## Mo(OH)Cl4/t-MoSi2(112) (Si-terminated)
rev-vdW-DF2 results
shortest adsorbate-to-substrate Mo–Si bond distance: 2.48 angstrom
shortest bond from adsorbate Mo to surface Mo: 3.30 angstrom
shortest adsorbate-to-substrate Cl–Si bond distance: 2.17 angstrom
shortest adsorbate-to-substrate O–Si bond distance: 1.72 angstrom
max. Mo-Cl bond length (adsorbate): 2.77 angstrom
d(Mo–O) in the adsorbate: 2.26 angstrom